DFT results

Formula	Space group	Method	Remark	Result
Hf2PtAl3	Cmmm, #65	TM	-	density of states within about 0.2 eV of the Fermi level 0.514 states/eV per atom
LiMgTlF4	I4mm, #107	rSCAN	-	hole mass (harmonic mean over directions) 1.247 m_e
InAlSSe	Pm, #6	r2SCAN+rVV10	-	calculated smallest direct gap 1.596 eV
CrZrCN	R3m, #160	r2SCAN meta-GGA	not the ground state	lowest optical phonon at the zone centre (negative if imaginary) 180.0 cm⁻¹